HSE06 on r2SCAN geometries predicts that an In atom (neighbours O at 2.12, 2.12 and 2.16 Å; H at 2.25 Å; nearest metal In at 3.11 Å; 1.95 Å from the defect) with the most spin in its sphere at an O vacancy holding one H (charge 0; as H on metal; the missing O was bonded to 3 In; nearest metals In at 2.0 Å, In at 2.2 Å, In at 2.4 Å, Zn at 3.4 Å and Zn at 3.5 Å) in amorphous oxide with a metal composition of In:Ga:Zn = 3:1:2 (remark: a learned potential made the glass; it may ionize in a larger cell; this form is never the stable one in HSE06) has a s-orbital spin population in the atom's PAW sphere of 0.250 electrons, an atomic p spin population (PAW sphere) of 0.070 electrons and an atomic d spin population ρd within the PAW radius of -0.001 electrons. LAK on r2SCAN geometries gives an O atom (neighbours Ga at 1.82 Å (which has 4 O), Zn at 1.89 Å (4 O), Zn at 1.92 Å (4 O); 3.0 Å from the defect) at an O vacancy (charge +1; the missing O was bonded to 1 Ga and 2 Zn; nearest metals Zn at 1.8 Å, Ga at 1.8 Å, Ga at 2.8 Å, Zn at 2.9 Å and Zn at 3.4 Å) in amorphous oxide with a metal composition of In:Ga:Zn = 1:3:6 (remark: a learned potential made the glass; it may ionize in a larger cell; this form is never the stable one in HSE06) a s-orbital spin population in the atom's PAW sphere of 0.003 electrons and an atomic p spin population (PAW sphere) of 0.040 electrons. LAK on r2SCAN geometries predicts that a Ga atom (neighbours O at 1.85, 1.88, 1.90 and 2.28 Å; nearest metal Ga at 2.91 Å; 4.4 Å from the defect) with the most spin in its sphere at an O vacancy holding one H (charge 0; as H on metal; the missing O was bonded to 3 Ga; nearest metals Ga at 1.8 Å, Ga at 1.9 Å, Ga at 2.3 Å, Ga at 2.9 Å and Ga at 3.3 Å) in amorphous Ga-Zn oxide (Ga:Zn = 5:1) (remark: a learned potential made the glass; this form is never the stable one in HSE06) has a s-orbital spin population in the atom's PAW sphere of 0.087 electrons, an atomic p spin population (PAW sphere) of 0.093 electrons and an atomic d spin population ρd within the PAW radius of 0.013 electrons. LAK on r2SCAN geometries predicts that a Ga atom (neighbours O at 1.82, 1.85 and 1.87 Å; nearest metal Zn at 2.88 Å; 1.65 Å from the defect) with the most spin in its sphere at an O vacancy (charge +1; the missing O was bonded to 1 In and 2 Ga; nearest metals Ga at 1.7 Å, In at 2.2 Å, Ga at 2.5 Å, Zn at 3.0 Å and Ga at 3.5 Å) in a-InGaZnO4 (low density, 5.53 g/cc) (remark: a learned potential made the glass; it may ionize in a larger cell; this form is never the stable one in HSE06) has a s-orbital spin population in the atom's PAW sphere of 0.095 electrons, an atomic p spin population (PAW sphere) of 0.094 electrons and an atomic d spin population ρd within the PAW radius of 0.008 electrons. r2SCAN predicts that an In atom (neighbours O at 2.04, 2.07, 2.11, 2.15 and 2.34 Å; nearest metal Ga at 3.25 Å; 5.06 Å from the defect) at an O vacancy (charge +1; the missing O was bonded to 1 In and 2 Zn; nearest metals In at 2.0 Å, Zn at 2.0 Å, Zn at 2.5 Å, In at 3.4 Å and In at 3.4 Å) in amorphous In-Ga-Zn oxide (In:Ga:Zn = 1:3:2) (remark: a learned potential made the glass; this form is never the stable one in HSE06) has a s-orbital spin population in the atom's PAW sphere of 0.002 electrons, an atomic p spin population (PAW sphere) of 0.000 electrons and an atomic d spin population ρd within the PAW radius of 0.000 electrons. HSE06 on r2SCAN geometries gives an In atom (neighbours O at 2.05, 2.13, 2.15, 2.17, 2.23 and 2.63 Å; nearest metal Ga at 3.12 Å; 3.2 Å from the defect) at interstitial H (charge 0; as H on metal; nearest metals Zn at 1.8 Å, Ga at 2.2 Å, In at 3.2 Å, In at 3.3 Å and Ga at 3.3 Å) in amorphous oxide with a metal composition of In:Ga:Zn = 1:2:1 (remark: a learned potential made the glass; the structure isn't a minimum in HSE06; this form is never the stable one in HSE06) a s-orbital spin population in the atom's PAW sphere of -0.001 electrons, an atomic p spin population (PAW sphere) of -0.001 electrons and an atomic d spin population ρd within the PAW radius of 0.000 electrons. r2SCAN gives a Zn atom (neighbours O at 1.90, 1.92 and 2.11 Å; nearest metal Zn at 2.74 Å; 1.64 Å from the defect) with the most spin in its sphere at an O vacancy (charge +1; the missing O was bonded to 1 Ga and 3 Zn; nearest metals Zn at 1.6 Å, Zn at 1.9 Å, Zn at 2.2 Å, Ga at 3.2 Å and Zn at 3.2 Å) in a-Ga-Zn-O (cation ratio Ga:Zn = 1:2) (remark: a learned potential made the glass; this form is never the stable one in HSE06) a s-orbital spin population in the atom's PAW sphere of 0.052 electrons, an atomic p spin population (PAW sphere) of 0.051 electrons and an atomic d spin population ρd within the PAW radius of 0.009 electrons. r2SCAN gives a Zn atom (neighbours O at 1.94, 1.94 and 1.96 Å; nearest metal Zn at 2.94 Å; 2.03 Å from the defect) at an O vacancy (charge +1; the missing O was bonded to 4 Zn; nearest metals Zn at 1.5 Å, Zn at 2.0 Å, Zn at 2.0 Å, Zn at 2.9 Å and Zn at 3.5 Å) in a-Ga-Zn-O (cation ratio Ga:Zn = 1:5) (remark: a learned potential made the glass; this form is never the stable one in HSE06) a s-orbital spin population in the atom's PAW sphere of 0.020 electrons, an atomic p spin population (PAW sphere) of 0.028 electrons and an atomic d spin population ρd within the PAW radius of 0.009 electrons. r2SCAN predicts that an O atom (neighbours Ga at 1.91 Å (which has 4 O), Zn at 1.99 Å (5 O), Ga at 2.02 Å (5 O), Zn at 2.14 Å (4 O); 2.33 Å from the defect) at an O vacancy holding two H (charge +1; as two H on metals; the missing O was bonded to 3 Ga and 1 Zn; nearest metals Ga at 1.8 Å, Ga at 2.0 Å, Ga at 2.4 Å, Zn at 2.5 Å and Ga at 3.5 Å) in amorphous oxide with a metal composition of In:Ga:Zn = 1:4:1 (remark: a learned potential made the glass; the structure isn't a minimum in HSE06; this form is never the stable one in HSE06) has a s-orbital spin population in the atom's PAW sphere of 0.006 electrons and an atomic p spin population (PAW sphere) of 0.103 electrons. LAK on r2SCAN geometries gives an O atom (neighbours Ga at 1.86 Å (which has 3 O), Ga at 1.88 Å (4 O), Zn at 1.95 Å (4 O); 3.01 Å from the defect) at an O vacancy (charge +1; the missing O was bonded to 1 Ga and 2 Zn; nearest metals Ga at 1.6 Å, Zn at 1.8 Å, Zn at 2.3 Å, Ga at 3.1 Å and Ga at 3.5 Å) in a-Ga-Zn-O (cation ratio Ga:Zn = 1:1) (remark: a learned potential made the glass; this form is never the stable one in HSE06) a s-orbital spin population in the atom's PAW sphere of 0.005 electrons and an atomic p spin population (PAW sphere) of 0.088 electrons. LAK on r2SCAN geometries gives a Zn atom (neighbours O at 1.85, 1.91 and 2.10 Å; nearest metal Zn at 2.73 Å; 1.89 Å from the defect) at an O vacancy (charge +1; the missing O was bonded to 1 In and 3 Zn; nearest metals Zn at 1.6 Å, Zn at 1.9 Å, In at 2.5 Å, Zn at 3.2 Å and Zn at 3.5 Å) in amorphous In-Ga-Zn oxide (In:Ga:Zn = 2:1:2) (remark: a learned potential made the glass; this form is never the stable one in HSE06) a s-orbital spin population in the atom's PAW sphere of 0.033 electrons, an atomic p spin population (PAW sphere) of 0.041 electrons and an atomic d spin population ρd within the PAW radius of 0.015 electrons. r2SCAN gives a Ga atom (neighbours O at 1.82, 1.86 and 1.94 Å; nearest metal Zn at 2.96 Å; 1.9 Å from the defect) with the most spin in its sphere at an O vacancy (charge +1; the missing O was bonded to 2 Ga and 1 Zn; nearest metals Ga at 1.9 Å, Zn at 2.0 Å, Ga at 2.2 Å, Ga at 3.2 Å and Ga at 3.5 Å) in amorphous Ga-Zn oxide (Ga:Zn = 2:1) (remark: a learned potential made the glass; this form is never the stable one in HSE06) a s-orbital spin population in the atom's PAW sphere of 0.141 electrons, an atomic p spin population (PAW sphere) of 0.124 electrons and an atomic d spin population ρd within the PAW radius of 0.005 electrons.